First-principles data

At the r2SCAN meta-GGA level, the 99Ru Mössbauer spectrum of Ru6Ga5Ge in Cmmm shows an average Mössbauer isomer shift (IS) referenced to ruthenium metal of -0.59 mm/s. According to r2SCAN meta-GGA, SrPt5Si3 in Cmcm has a per-atom electron population of the occupied Pt(5d) states of 9.0, an occupied Pt 5d band center relative to the Fermi level of -4.01 eV, a per-atom electron population of the occupied Si(3p) states of 2.9 and an occupied Si 3p band center relative to the Fermi level of -4.50 eV.